Simulation summary

Calculations on the Zn_In–H_i pair in c-indium sesquioxide (charge 0, C1 symmetry, local vibrational mode: the highest of 3, mainly a stretch of O-H) with DFT-r2SCAN yield a KE(defect H)/KE(mode) of 0.93, a modal KE fraction (O neighbour, 1.01 Å from defect H) of 0.07 and an angle of the mode eigenvector to a ⟨110⟩ axis at the defect's hydrogen atom of 10 deg.